DFT results

α-cristobalite SiO2(101) surface with 4.9 single silanols/nm², etch step (*O)3Si(CH3) + HF(g) + H2O(g) → (*O)2SiF(CH3) + *OH + H2O(g) (HF breaking the Si-O back bond, with H2O as the proton's relay), simulation box with 1.63 nm² in-plane area; r2SCAN+rVV10; slab valence band maximum (VBM) including surface states, relative to vacuum, before reaction: -7.98 eV; position of the slab's lowest empty level prior to reaction, with the vacuum level set to zero: -1.35 eV; highest occupied eigenvalue of the reacted slab, referenced to the vacuum level, with no gas-phase products present: -7.61 eV; bottom of the slab's unoccupied states relative to vacuum at the end of the step, with any evolved gas removed: -1.28 eV
(2×1) Si(100) with one chlorine atom chemisorbed on each atom of the surface dimers, etch step (*Si)2(*SiCl)Si• + CH2F2(g) → (*Si)2(*SiCl)SiF + CH2F(g) (the dangling bond taking F from CH2F2), simulation box with 1.18 nm² in-plane area; r2SCAN+rVV10 (remark: its k-points omit Γ, so the gap may be too wide); slab valence band maximum (VBM) including surface states, relative to vacuum, before reaction: -6.07 eV; position of the slab's lowest empty level prior to reaction, with the vacuum level set to zero: -4.94 eV; highest occupied eigenvalue of the reacted slab, referenced to the vacuum level, with no gas-phase products present: -6.27 eV
amorphous Si3N4 with 4.3 NH2 and 4.3 NH per nm², etch step (*N)3Si(NH2) + HF(g) + NH3(g) → (*N)3SiF + NH3(g) + NH3(g) (HF replacing NH2, with NH3 as the proton's relay), at the Si that starts bonded to N at 1.73, N at 1.73, N at 1.79 and N at 1.79 Å, whose 1.73 Å bond breaks, 1.16 nm² cell; r2SCAN+rVV10 (remark: its edge-sharing tetrahedra may be unusually reactive; one patch of a glass that a learned potential made; one site of one small amorphous model; the surface is metastable, as it has a lower form); highest occupied eigenvalue of the reacted slab, referenced to the vacuum level, with no gas-phase products present: -4.91 eV; bottom of the slab's unoccupied states relative to vacuum at the end of the step, with any evolved gas removed: -1.03 eV; Δμ_⊥ per cell (outward positive, post-step minus pre-step surface, any gas product gone): -0.25 e Å
amorphous HfO2 with 6.7 OH per nm², after replacing 0.8 OH per nm² by F, 1.20 nm² cell; r2SCAN+rVV10 (remark: one patch of a glass that a learned potential made); valence band maximum of the slab relative to vacuum: -5.97 eV; vacuum-aligned CBM energy of the slab: -1.68 eV